DFT results

At the DFT (LDA) level, quaternary Heusler CrFeCoGe shows an average volume per atom of 10.9 Å^3/atom.

According to DFT-PBEsol, BaCuBiS3 (No. 11) (+1.5% uniaxial strain along [010]) has an average volume per atom of 24.5 Å^3/atom.

At the MACE-MPA-0 (machine-learned potential) level, NiPt6In (No. 123) (+2% biaxial strain in the (100) plane) shows an average volume per atom of 15.8 Å^3/atom.

According to DFT-PBEsol, HfZr2C2 (Immm) has an average volume per atom of 15.0 Å^3/atom.